Computed values

DFT (PBEsol) run on Mg2SrAs2 (#12) finished: arithmetic mean of the Voigt and Reuss shear moduli = 37.34 GPa, VRH-averaged elastic modulus E = 90.04 GPa, maximum zone-centre vibrational frequency of the computational cell = 312.8 cm⁻¹, Poisson's ratio (Voigt–Reuss–Hill average) = 0.206, longitudinal sound velocity v_l (polycrystalline) = 5.110 km/s, v_t (polycrystal) = 3.111 km/s
DFT (PBEsol) run on RuNb3CN3 (#6) finished: V/N = 10.5 Å3/atom
PBEsol+SOC run on FeCaSrBaO5 (#44), at 8 GPa finished: D(E) averaged from about 0.2 eV below to about 0.2 eV above E_F = 0.376 states/eV per atom, maximum absolute m_orb over all atomic sites = 0.059 μB
G0W0+BSE run on AlB2N3 (#36), at 8 GPa finished: binding energy E_bind of the lowest momentum-direct exciton = 0.498 eV, n(589 nm) with excitonic effects = 2.145
DFT (PBEsol) run on Ga4InRhY (#123) finished: computed bandgap energy = 0.00 eV
r2SCAN meta-GGA run on Al3CoRh2 (#123) finished: V/N = 12.6 Å3/atom
DFT-LDA run on Sc2GeSe4 (#227) finished: V/N = 24.3 Å3/atom
DFT-LDA run on stannite Cu2CdSiTe4 (I-42m) finished: formation energy per atom = -0.10 eV atom⁻¹